DFT results

According to DFT-r2SCAN, Hf2CoSi2 [C2/m] has a nearest-neighbour Co–Si distance of 2.24 Å and a nearest-neighbour Hf–Si distance of 2.66 Å.
At the r2SCAN+U level, BaCuF8Zn2 [P-1] shows a nearest-neighbour Cu–F distance of 1.90 Å, a nearest-neighbour Zn–F distance of 1.91 Å and a nearest-neighbour Ba–F distance of 2.61 Å.
According to DFT-r2SCAN, ErBe13 [Fm-3c] has a nearest-neighbour Be–Be distance of 2.14 Å and a nearest-neighbour Er–Be distance of 2.98 Å.
At the DFT-r2SCAN level, Y7GaS5 [Cmcm] shows a nearest-neighbour Y–S distance of 2.71 Å and a nearest-neighbour Y–Ga distance of 2.94 Å.
According to DFT-r2SCAN, InNiS3Ti [P21/m] has a nearest-neighbour Ni–S distance of 2.21 Å, a nearest-neighbour Ti–S distance of 2.39 Å and a nearest-neighbour In–S distance of 2.92 Å.
At the DFT-r2SCAN level, In6O12Re [R-3] shows a nearest-neighbour Re–O distance of 1.92 Å and a nearest-neighbour In–O distance of 2.08 Å.
At the DFT-r2SCAN level, AuCu4 [C2/m] shows a nearest-neighbour Cu–Cu distance of 2.50 Å and a nearest-neighbour Cu–Au distance of 2.63 Å.
According to DFT-r2SCAN, Cs2F5MgRb [Immm] has a nearest-neighbour Mg–F distance of 2.02 Å, a nearest-neighbour Cs–F distance of 2.92 Å and a nearest-neighbour Rb–F distance of 3.04 Å.
At the DFT-r2SCAN level, SrLaPt [P4/mmm] shows a nearest-neighbour La–Pt distance of 2.94 Å and a nearest-neighbour Sr–Pt distance of 3.09 Å.
At the r2SCAN+rVV10 level, C11H7ClFN3O [P-1] shows a nearest-neighbour C–C distance of 1.38 Å and a nearest-neighbour C–Cl distance of 1.73 Å.
According to DFT-r2SCAN, In8RhSc2 [P4/mmm] has a nearest-neighbour Rh–In distance of 2.72 Å, a nearest-neighbour In–In distance of 3.01 Å and a nearest-neighbour Sc–In distance of 3.15 Å.
At the DFT-r2SCAN level, HfNi4Rh [F-43m] shows a nearest-neighbour Ni–Ni distance of 2.34 Å, a nearest-neighbour Hf–Ni distance of 2.77 Å and a nearest-neighbour Ni–Rh distance of 2.77 Å.
At the DFT-r2SCAN level, PdTa6V [I4/mmm] shows a nearest-neighbour Ta–Pd distance of 2.79 Å, a nearest-neighbour Ta–Ta distance of 2.79 Å and a nearest-neighbour Ta–V distance of 2.79 Å.
According to DFT-r2SCAN, Ni6SnZn [P-6m2] has a nearest-neighbour Ni–Ni distance of 2.44 Å, a nearest-neighbour Ni–Zn distance of 2.55 Å and a nearest-neighbour Ni–Sn distance of 2.58 Å.
At the DFT-r2SCAN level, Sr3Ce2ZrN6 [C2/m] shows a nearest-neighbour Zr–N distance of 2.31 Å, a nearest-neighbour Ce–N distance of 2.42 Å and a nearest-neighbour Sr–N distance of 2.65 Å.
At the r2SCAN+rVV10 level, Al2Na7Sb5 [P21/m] shows a nearest-neighbour Al–Sb distance of 2.71 Å and a nearest-neighbour Na–Sb distance of 3.08 Å.
According to DFT-r2SCAN, Ag2Cu5Pd5 [P-1] has a nearest-neighbour Cu–Cu distance of 2.58 Å, a nearest-neighbour Pd–Cu distance of 2.60 Å and a nearest-neighbour Cu–Ag distance of 2.66 Å.
According to DFT-r2SCAN, Cu2Ni2Ti [Immm] has a nearest-neighbour Cu–Cu distance of 2.45 Å and a nearest-neighbour Ti–Ni distance of 2.51 Å.
According to r2SCAN+rVV10, AgAuSe [P21] has a nearest-neighbour Au–Se distance of 2.48 Å and a nearest-neighbour Ag–Se distance of 2.62 Å.
According to DFT-r2SCAN, FeGa2NiPt4 [P4/mmm] has a nearest-neighbour Ni–Pt distance of 2.64 Å, a nearest-neighbour Pt–Ga distance of 2.64 Å and a nearest-neighbour Fe–Pt distance of 2.65 Å.
According to r2SCAN+rVV10, Bi3In2Sn [P21/m] has a nearest-neighbour In–Sn distance of 3.01 Å, a nearest-neighbour In–Bi distance of 3.11 Å and a nearest-neighbour Sn–Bi distance of 3.12 Å.
At the r2SCAN+U level, O30Ti7W6 [P1] shows a nearest-neighbour W–O distance of 1.78 Å and a nearest-neighbour Ti–O distance of 1.82 Å.
At the DFT-r2SCAN level, Ni6ZnIn [P4/mmm] shows a nearest-neighbour Ni–Ni distance of 2.46 Å, a nearest-neighbour Ni–Zn distance of 2.50 Å and a nearest-neighbour Ni–In distance of 2.57 Å.
At the r2SCAN+rVV10 level, CaEu2I6 [P-31m] shows a nearest-neighbour Ca–I distance of 3.14 Å and a nearest-neighbour Eu–I distance of 3.22 Å.
At the DFT-r2SCAN level, C2SeY2 [C2/c] shows a nearest-neighbour C–C distance of 1.31 Å, a nearest-neighbour Y–C distance of 2.30 Å and a nearest-neighbour Y–Se distance of 2.94 Å.
At the DFT-r2SCAN level, AlPd2Y2 [C2/c] shows a nearest-neighbour Pd–Al distance of 2.60 Å and a nearest-neighbour Y–Pd distance of 2.94 Å.
At the r2SCAN+rVV10 level, AsBa6Cl3P2 [C2/m] shows a nearest-neighbour Ba–P distance of 3.17 Å, a nearest-neighbour Ba–As distance of 3.22 Å and a nearest-neighbour Ba–Cl distance of 3.34 Å.
According to r2SCAN+rVV10, FrGaP [Immm] has a nearest-neighbour Ga–P distance of 2.30 Å and a nearest-neighbour Fr–P distance of 3.69 Å.
According to DFT-r2SCAN, KLiO3Pu [P21/m] has a nearest-neighbour Li–O distance of 1.89 Å, a nearest-neighbour Pu–O distance of 2.13 Å and a nearest-neighbour K–O distance of 2.81 Å.
At the DFT-r2SCAN level, Au10LaPt2 [Fmmm] shows a nearest-neighbour Pt–Au distance of 2.73 Å, a nearest-neighbour Au–Au distance of 2.76 Å and a nearest-neighbour La–Au distance of 3.19 Å.
At the DFT-r2SCAN level, Bi2MgO6Pb [R3] shows a nearest-neighbour Mg–O distance of 2.07 Å, a nearest-neighbour Pb–O distance of 2.13 Å and a nearest-neighbour Bi–O distance of 2.26 Å.
According to r2SCAN+rVV10, C12H8Cl2N4Ni [P21/c] has a nearest-neighbour C–H distance of 1.08 Å, a nearest-neighbour C–N distance of 1.16 Å, a nearest-neighbour C–C distance of 1.38 Å, a nearest-neighbour Ni–N distance of 2.09 Å and a nearest-neighbour Ni–Cl distance of 2.40 Å.